Calculated properties

Crystal  Space group  Case  Functional  Percentage of magnetic-ion-derived states at the poorer edge of the DMFT gap E$_g$, reported as 0 if E$_g$ is zero or set by a wide band [%]
Sr10MnRu4O20  I4/m  double counting: following, bands: pbesol, kelvin: 600  PBEsol+DMFT at 600 K  0.00